amorphous Ga-Zn-O with Ga:Zn = 1:5, Zn atom (bonded to 4 O; to 5 O without the defect; 2.35 Å from the defect) at an O vacancy (charge 0; the missing O was bonded to 4 Zn; nearest metals Zn at 1.6 Å, Zn at 1.7 Å, Zn at 1.9 Å, Zn at 2.4 Å and Zn at 3.1 Å) by LAK on r²SCAN geometries (remark: such values missed their lab check; a learned potential made the glass) → ⁶⁷Zn quadrupole coupling constant (C_Q) 18.9 MHz
amorphous Ga-Zn-O with Ga:Zn = 1:1, Zn atom (neighbours O at 1.86, 1.92, 2.05 and 2.28 Å; nearest metal Ga at 2.73 Å; 1.53 Å from the defect) at an O vacancy (charge +2; the missing O was bonded to 2 Ga and 1 Zn; nearest metals Zn at 1.5 Å, Ga at 2.1 Å, Ga at 2.9 Å, Zn at 3.1 Å and Ga at 3.3 Å) by LAK on r²SCAN geometries (remark: such values missed their lab check; a learned potential made the glass; includes a lasting rearrangement of the glass; the sign means little, as η is near 1) → ⁶⁷Zn quadrupole coupling constant (C_Q) 35.1 MHz, EFG tensor asymmetry 0.88
amorphous Ga-Zn oxide (Ga:Zn = 1:2), Zn atom (bonded to 5 O; 3.20 Å from the defect) at interstitial H (charge -1; as a hydroxyl; nearest metals Zn at 2.4 Å, Zn at 2.5 Å, Ga at 2.6 Å, Zn at 2.7 Å and Ga at 3.2 Å) by HSE06 on r²SCAN geometries (remark: such values missed their lab check; a learned potential made the glass; the structure isn't a minimum in HSE06; metals trap two of the electrons, and in HSE06 such forms are almost never as stable as charge +1; includes a lasting rearrangement of the glass) → ⁶⁷Zn quadrupole coupling constant (C_Q) 10.8 MHz
amorphous In-Zn-O with In:Zn = 1:3, Zn atom (bonded to 4 O; 3.80 Å from the defect) at an O vacancy holding one H (charge -1; as H on metal; the missing O was bonded to 1 In and 3 Zn; nearest metals Zn at 1.5 Å, Zn at 1.9 Å, In at 2.2 Å, Zn at 2.7 Å and Zn at 2.9 Å) by LAK on r²SCAN geometries (remark: such values missed their lab check; a learned potential made the glass; it may ionize in a larger cell; metals trap two of the electrons, and in HSE06 such forms are almost never as stable as charge +1) → ⁶⁷Zn quadrupole coupling constant (C_Q) -15.9 MHz
amorphous In-Zn oxide (In:Zn = 1:5), Zn atom (bonded to 4 O; to 3 O without the defect; 3.05 Å from the defect) at an O vacancy holding one H (charge +1; as H on metal; the missing O was bonded to 1 In and 3 Zn; nearest metals Zn at 2.1 Å, Zn at 2.2 Å, Zn at 2.4 Å, In at 2.4 Å and Zn at 3.1 Å) by HSE06 on r²SCAN geometries (remark: such values missed their lab check; a learned potential made the glass) → ⁶⁷Zn quadrupole coupling constant (C_Q) -25.3 MHz
amorphous In-Zn-O with In:Zn = 1:2, Zn atom (bonded to 4 O; 2.64 Å from the defect) at interstitial H (charge +1; as a hydroxyl; nearest metals Zn at 2.4 Å, Zn at 2.4 Å, Zn at 2.5 Å, Zn at 2.6 Å and In at 2.8 Å) by DFT (r2SCAN) (remark: such values missed their lab check; a learned potential made the glass) → ⁶⁷Zn quadrupole coupling constant (C_Q) -6.3 MHz, EFG tensor asymmetry 0.78